DFT results

Q: What does RPBE give for ZnO (P6_3mc, No. 186) (wurtzite, equibiaxial tensile strain in the (0001) plane, out-of-plane stress relaxed)?
A: The average in-plane true stress at 8.2% biaxial strain is 10.9 GPa, the average in-plane true stress at 8.5% biaxial strain is 4.60 GPa, the average in-plane true stress at 9% biaxial strain is 4.94 GPa and the average in-plane true stress at 10% biaxial strain is 5.60 GPa.

Q: What does RPBE give for AlAs (F-43m) (in biaxial tension in (110), equal strains in the plane, free along its normal)?
A: The average in-plane true stress at 0.8% biaxial strain is 1.09 GPa, the average in-plane true stress at 2% biaxial strain is 2.64 GPa, the average in-plane true stress at 4% biaxial strain is 4.98 GPa, the average in-plane true stress at 6% biaxial strain is 6.97 GPa, the average in-plane true stress at 8% biaxial strain is 8.59 GPa and the average in-plane true stress at 10% biaxial strain is 9.82 GPa.